Calculated properties

Rh<sub>2</sub>CaP<sub>2</sub> (space group P-3m1) | DFT (r2SCAN) | average volume per atom 17.6 A^3/atom
K<sub>3</sub>TlI<sub>6</sub>O<sub>18</sub> (space group P-1) | DFT (r2SCAN) | E<sub>form</sub> -0.74 eV/atom
PtIr<sub>2</sub>V<sub>3</sub> (space group Imma) | DFT (r2SCAN) | orbital-resolved DOS at E<sub>F</sub> for V 3d (eV⁻¹ per V atom) 1.06 | orbital-resolved DOS at E<sub>F</sub> for Ir 5d (eV⁻¹ per Ir atom) 0.30 | orbital-resolved DOS at E<sub>F</sub> for Pt 5d (eV⁻¹ per Pt atom) 0.20
HfMg<sub>15</sub> (space group P-6m2) | DFT (r2SCAN) | average volume per atom 22.4 A^3/atom
LaInBr4 (space group R-3m) | r2SCAN + SOC | valence-band spin splitting 0.00 meV | valence-band linear Rashba/Dresselhaus spin-splitting coefficient 0.00 eV Å | conduction-band spin splitting 0.00 meV | CB spin-splitting coefficient α 0.00 eV Å
In<sub>8</sub>Ni<sub>2</sub>BaO<sub>15</sub> (space group Cmc2<sub>1</sub>) | r2SCAN+U | conduction-band effective mass 0.25 mₑ
Ag<sub>6</sub>GeO<sub>8</sub>S (space group I4<sub>1</sub>/amd) | DFT (r2SCAN) | interband threshold energy E<sub>ib</sub> 1.29 eV | solar absorptance α<sub>s</sub> (opaque) 82 % | luminous transmittance T<sub>lum</sub> for a 10 nm thin film 78 % | hyperbolic spectral bandwidth Δ(ħω) 0.00 eV | absorptive part ε<sub>2</sub> of the interband dielectric function averaged from 800 to 2500 nm 0.50
ZrCs<sub>2</sub>P<sub>2</sub> (space group Ibam) | r2SCAN+rVV10 | energy above hull (E<sub>hull</sub>) 15 meV/atom | cohesive energy 3.81 eV/atom | ρ 3.74 g cm⁻³
NaBi2IrO6 (space group P21/c) | DFT (r2SCAN) | valence-band hole effective mass at an angle of 4° to a 0.97 mₑ | m<sub>h</sub> at 4° to the (001) plane normal 2.6 mₑ | hole effective mass along the b axis 3.8 mₑ
NaInSnS4 (space group I-4) | r2SCAN+rVV10 | E<sub>form</sub> -0.79 eV/atom
Al<sub>7</sub>AgSr<sub>2</sub> (space group P4mm) | DFT (r2SCAN) | spectral reflectance R(λ) at 450 nm 61 % | spectral reflectance R(λ) at 550 nm 59 % | spectral reflectance R(λ) at 633 nm 61 % | spectral reflectance R(λ) at 650 nm 61 %
Pd<sub>2</sub>BaGe (space group Pmmn) | DFT (r2SCAN) | theoretical E<sub>gap</sub> 0.00 eV